Calculated properties

crystal; case; functional; remark; result
a free-standing (110) film of 8 cation layers cut from monoclinic (P21/c) Hf0.5Zr0.5O2; Hf and Zr in alternate planes, with 3 × (O replaced by NH) on each face per 38 Å² cell; r2SCAN+rVV10; not checked against measurements; "surface energy (mean of both faces, relative to the crystal and free NH3 and H2O at 0 K) 3.19 J/m²; energy relative to the bulk monoclinic (P21/c) phase and free NH3 and H2O at 0 K 951.2 meV per cation; energy of the crystal that it was cut from relative to the bulk monoclinic (P21/c) phase 0.4 meV per cation; energy change from the bare film (per O replaced by NH, taking up NH3 and giving off H2O, negative if favorable) 1.102 eV"
isolated slab with 8 metal-atom layers built from bulk ferroelectric Pca21 ZrO2 in the (101) orientation; polar axis along c, 4 H2O adsorbed on each surface and 1 H⁺ transferred from the positive to the negative surface per 37 Å² cell; one-shot HSE06 on r2SCAN+rVV10 orbitals and geometries; not checked against measurements; "surface energy (mean of both faces, relative to the crystal and free H2O at 0 K) -0.31 J/m²; energy relative to the bulk monoclinic (P21/c) phase and free H2O at 0 K -27.6 meV per cation; energy of the crystal that it was cut from relative to the bulk monoclinic (P21/c) phase 62.4 meV per cation; energy change from the bare film (per cell, taking up H2O, negative if favorable) -9.680 eV"
isolated slab with 10 metal-atom layers built from bulk ferroelectric Pca21 HfO2 in the (110) orientation; polar axis [001], no adsorbates; r2SCAN on r2SCAN+rVV10 geometries; not checked against measurements; "surface energy (mean of both faces) 1.83 J/m²; energy relative to the bulk monoclinic (P21/c) phase 477.5 meV per cation; energy of the crystal that it was cut from relative to the bulk monoclinic (P21/c) phase 61.7 meV per cation; magnitude of the difference between its faces' vacuum levels 0.01 eV"
freestanding anatase (I41/amd) TiO2 (001) slab with 6 cation layers; 2×2 slab, coverage of 3 HCl per 57 Å² on each face; LDA on r2SCAN+rVV10 geometries; not checked against measurements; "surface energy (mean of both faces, relative to the crystal and free HCl at 0 K) -0.07 J/m²; energy change from the bare film (per HCl taken up, negative if favorable) -1.651 eV"